{"formula": "Hf3O8Sn", "sg": "P-43m, cubic", "xc": "PBEsol", "theoretical direct band gap [eV]": 3.969}
{"formula": "AsCa2Sb2", "sg": "Immm, orthorhombic", "xc": "WC", "average DOS within approximately ±0.2 eV of the Fermi level [states/eV per atom]": 0.283}
{"formula": "Al2SiTe", "sg": "I-42d, tetragonal", "case": "applied [001]–[100] shear of +1.5%", "xc": "PBE0", "minimum optical phonon frequency ω_min at the Γ point (imaginary modes negative) [cm^-1]": 80.58}
{"formula": "O2P4S2SeTe", "sg": "Cm, monoclinic", "xc": "r2SCAN+D3(BJ)", "ΔHf [eV per atom]": -0.4}
{"formula": "Cd3HgSb4As4", "sg": "R3m", "case": "+1.5% biaxial strain in the (0001) plane", "xc": "AM05", "average DOS within approximately ±0.4 eV of the Fermi level [states/eV per atom]": 0.391, "average of the two in-plane principal stresses (tension taken as positive) [GPa]": 1.132}
{"formula": "In3LaNi", "sg": "I-4m2, tetragonal", "xc": "LDA", "average DOS within approximately ±0.2 eV of the Fermi level [states/eV per atom]": 0.596}
{"formula": "Pt3Ta5", "sg": "Cmmm, orthorhombic", "xc": "PBEsol", "Debye temperature from elastic constants [K]": 249.5}
{"formula": "AlCuLu", "sg": "P63/mmc, hexagonal", "xc": "r²SCAN", "mass density [g/cm3]": 8.016, "average nearest-neighbor distance [Å]": 2.679, "cell parameter a [Å]": 4.345, "c [Å]": 6.728, "average distance from the Al site to its 10 nearest neighbors [Å]": 2.901}
{"formula": "Pt2Zn2Ga", "sg": "P-3m1", "xc": "r²SCAN", "bulk resistivity at room temperature [micro-ohm cm]": 13}
{"formula": "In4Al2AsSb5", "sg": "P3m1", "case": "+1% biaxial strain in the (0001) plane", "xc": "HSE06", "volume [Å^3/atom]": 32}
{"formula": "AgGaO5S", "sg": "C2/c, monoclinic", "xc": "DD-RSH-CAM", "theoretical direct band gap [eV]": 6.225}
{"formula": "HfMnRuTi", "sg": "P4mm, tetragonal", "xc": "PBEsol", "average DOS within approximately ±0.2 eV of the Fermi level [states/eV per atom]": 0.639, "⟨vF⟩ [10⁵ m/s]": 4.199, "degree of spin polarisation around EF [%]": -44.20, "GH [GPa]": 87.13, "E_VRH [GPa]": 227.9, "C11 [GPa]": 360.1}